Zr3TaSe8, phosphorus atom occupying a selenium lattice site (P_Se) (site 4 of 4) in a sheet, P doping level: 6.25% / GFN1-xTB (tight binding) / density of states within about 0.4 eV of the Fermi level 0.521 states/eV per atom